{"formula": "amorphous InGaZnO4 of low density (4.75 g/cm³)", "case": "O atom (bonded to 2 In and 1 Ga; 2.55 Å from the defect) at an O vacancy (charge +2; the missing O was bonded to 2 In and 1 Ga; nearest metals In at 2.2 Å, Ga at 2.3 Å, Zn at 2.8 Å and In at 3.3 Å)", "xc": "LAK on r²SCAN geometries", "remark": "such values missed their lab check; a learned potential made the glass; includes a lasting rearrangement of the glass", "¹⁷O quadrupolar coupling constant C_Q [MHz]": 5.85}
{"formula": "amorphous GaZnO_x (Ga/Zn = 2/1)", "case": "O atom (bonded to 3 Ga and 1 Zn; 2.94 Å from the defect) at an O vacancy holding one H (charge +1; as H on metal; the missing O was bonded to 2 Ga and 2 Zn; nearest metals Ga at 1.8 Å, Zn at 2.1 Å, Ga at 2.4 Å, Zn at 2.6 Å and Ga at 3.4 Å)", "xc": "DFT-r2SCAN", "remark": "such values missed their lab check; a learned potential made the glass", "¹⁷O quadrupolar coupling constant C_Q [MHz]": -2.99, "η_Q": 0.89}
{"formula": "non-crystalline In–Ga–Zn oxide with [In]:[Ga]:[Zn] = 3:1:2", "case": "O atom (bonded to 1 In and 2 Zn at 1.90 to 2.16 Å), defect-free, quenched sample 4", "xc": "HSE06 on r²SCAN geometries", "remark": "such values missed their lab check; a learned potential made the glass", "¹⁷O quadrupolar coupling constant C_Q [MHz]": 3.18}
{"formula": "non-crystalline In–Ga–Zn oxide with [In]:[Ga]:[Zn] = 2:1:2", "case": "O atom (bonded to 2 Ga and 1 Zn at 1.84 to 1.96 Å), defect-free, quenched sample 3", "xc": "r²SCAN with semicore states", "remark": "such values missed their lab check; a learned potential made the glass", "¹⁷O quadrupolar coupling constant C_Q [MHz]": 4.50}
{"formula": "amorphous In-Zn oxide (In:Zn = 1:1)", "case": "O atom (bonded to 4 In; 3.95 Å from the defect) at interstitial H (charge -1; as a hydroxyl; nearest metals In at 2.6 Å, In at 2.6 Å, Zn at 2.7 Å, In at 2.7 Å and Zn at 2.7 Å)", "xc": "HSE06 on r²SCAN geometries", "remark": "such values missed their lab check; a learned potential made the glass; the structure isn't a minimum in HSE06; it may ionize in a larger cell; metals trap two of the electrons, and in HSE06 such forms are almost never as stable as charge +1; includes a lasting rearrangement of the glass", "¹⁷O quadrupolar coupling constant C_Q [MHz]": 3.51}